Simulation summary

| Formula | Symmetry | Method | ΔE_f [eV atom⁻¹] |
|---|---|---|---|
| PuO(AsO4) | C2/c | DFT-r2SCAN | -2.1 |
| YZnPS | R-3m | r2SCAN+rVV10 | -1.4 |